DFT results

[GGA-PBEsol] InGa4P5 (space group Cm) (remark: doubtful): mean electron mass = 0.30 m_e
[r²SCAN] BaSrZrTiO6 (space group F-43m), +4.5% uniaxial strain along [001]: mean electron mass = 0.68 m_e
[DFT-LDA] Ag2MgSnS4 (space group I-42m): mean electron mass = 0.11 m_e
[r²SCAN+rVV10] NaCuCdS2 (space group No. 156), at a pressure of 6 GPa: mean electron mass = 0.21 m_e
[mTASK] GeBr3 (space group No. 148), cell parameters taken from GeI3: mean electron mass = 4.51 m_e
[rVV10] C2H9N11O8 (space group C2/c) (remark: doubtful): mean electron mass = 5.41 m_e
[r²SCAN] ordered SnSe0.5Te0.5 (space group No. 31), [100] axis strained uniaxially by +0.8%: mean electron mass = 0.22 m_e
[r²SCAN+D3(BJ)] Mg2SO4 (space group No. 13) (remark: doubtful): mean electron mass = 0.57 m_e
[GGA-PBEsol] CuMnO2 (space group No. 2), uniaxial [100] strain of +2%, laterally clamped: mean electron mass = 0.93 m_e
[optB88-vdW] RbCuF6 (space group No. 166), cell parameters taken from RbAgF6 (remark: doubtful: the gap is so narrow that the bands may be inverted): mean electron mass = 3.25 m_e
[HSE06+D3] HgF (space group No. 139): mean electron mass = 0.40 m_e
[r²SCAN+D3(BJ)] Y2SSe2 (space group R3m): mean electron mass = 0.72 m_e
[DFT-LDA] C7H8O2Te (space group No. 2), at a pressure of 1 GPa: mean electron mass = 1.88 m_e
[vdW-DF] MoInO4 (space group No. 164) (remark: doubtful): mean electron mass = 3.04 m_e
[HSE06+D3] C5N4 (space group No. 161) (remark: doubtful): mean electron mass = 2.74 m_e
[r²SCAN] H3Se2 (space group No. 1), at a pressure of 1 GPa: mean electron mass = 0.46 m_e
[DFT-LDA] Ga5Al3TeSe7 (space group No. 156), biaxial ε∥ = -0.75%, (0001) plane (remark: doubtful): mean electron mass = 0.15 m_e
[r²SCAN] Pb2Cd3S3Se2 (space group No. 160): mean electron mass = 0.68 m_e
[AM05] ordered Hf0.5Zr0.5O2 (space group No. 115), biaxial ε∥ = -1.2%, (001) plane: mean electron mass = 0.85 m_e
[rev-vdW-DF2] BiAs7O12 (space group P1): mean electron mass = 1.11 m_e
[DFT-LDA] Se (space group No. 4) (remark: doubtful): mean electron mass = 0.18 m_e
[rSCAN] Cs2LiCoC6N6 (space group No. 225) (remark: doubtful): mean electron mass = 6.40 m_e
[GGA-PBEsol] K2Na2PoS (space group No. 129): mean electron mass = 0.20 m_e
[HSE06+D3] C8H4N2 (space group No. 14) (remark: doubtful): mean electron mass = 2.63 m_e